Computed values

[PET-OMat-S (machine-learned potential)] HfMoS₄ (P4̄m2): wavenumber of the lowest-lying optical phonon at the Brillouin zone centre (negative if imaginary) = -63.50 cm-1